First-principles data

Within r2SCAN ΔSCF on r2SCAN+rVV10 geometries, a surface Hf atom (bonded to 6 O; 0.9 Å below the adsorbate-free surface's top heavy atom) beside intact adsorbed BCl3 on bare (001) surface of monoclinic HfO₂ (coverage 0.95 per nm²) (remark: its lab check passed, but had no case like this; the surface is metastable, as it has a lower form; its calibration, in a metal, may not carry over; at best metastable, as a reacted form is lower; a bond of the surface opens; less sure for a transition metal in a compound) is found to have a binding energy E_b of the hafnium 4f7/2 level with respect to the vacuum level of the surface without adsorbates (calibrated to one measured line) of 22.09 eV.